Calculated properties

Task: estimate the SevenNet-l3i5 (machine-learned potential) result for tetragonal Ni4Zn3Al [I4/mmm].
Answer: cell volume per atom 12.1 Å3/atom

Task: estimate the PET-OMat-S (machine-learned potential) result for rhombohedral Ga2Al3PSb4 [R3m].
Answer: cell volume per atom 28.1 Å3/atom

Q: What does HISS give for cubic YPd4Ag [F-43m]?
A: The cell volume per atom is 17.6 Å3/atom.

Task: estimate the SevenNet-l3i5 (machine-learned potential) result for hexagonal TiAu2Ga [P6_3/mmc].
Answer: cell volume per atom 17.9 Å3/atom